When TlLuZr2S6 (P63/mcm) is calculated with hybrid DFT (HSE06), the calculated least direct gap is 2.60 eV.
When SrCaAg2P2 (P63/mmc) is calculated with hybrid DFT (HSE06), the calculated least direct gap is 0.61 eV, the density is 5.03 g/cm³ and the energy above competing phases is 36 meV/atom.
When As2SeS2 (No. 36) is calculated with hybrid DFT (HSE06), the calculated least direct gap is 2.51 eV.
When AgSbCl (No. 164) is calculated with hybrid DFT (HSE06), the calculated least direct gap is 1.21 eV.